With LDA, we obtain for a 2D form of CuC2N2Se2 (on the lattice of CuC2N2S2) a work function φ of 5.33 eV.
With GGA-PBEsol, we obtain for ScVSi2 (space group Pmc21) a unit-cell parameter a of 3.646 Å, a b-axis length of 5.030 Å, a c lattice constant of 6.551 Å, a crystal density of 4.203 g/cc, a ⟨d_NN⟩ of 2.476 Å and a smallest first-neighbour distance of vanadium of 2.582 Å.